Computed values

At the r2SCAN+SOC level, Ba2Ir3RhGa10 (space group Cm) (remark: doubtful: it includes the strain energy of another functional's geometry) shows a BaIr<sub>2</sub>Ga<sub>5</sub>–BaRh<sub>2</sub>Ga<sub>5</sub> mixing energy (Immm endmembers as reference) of -0.343 meV/atom.